First-principles data

compound & case & functional & remark & projectile depth position (t = 0.4 fs) [Å] & projectile depth position (t = 2.3 fs) [Å] & projectile depth position (t = 4.1 fs) [Å] & projectile depth position (t = 6.1 fs) [Å] & projectile depth position (t = 8 fs) [Å] & projectile depth position (t = 10.1 fs) [Å] \\
\hline
bare W(100) & one impact of a neutral 25 eV He atom, incident along the normal, on a line that passes 1.65 Å from W at the top and 1.80 Å from W at the top, slab at 0 K, depths below the host's highest atom, negative above it & r²SCAN molecular dynamics & one trajectory, not a mean & -3.07 & -2.42 & -1.77 & -1.12 & -0.48 & 0.17 \\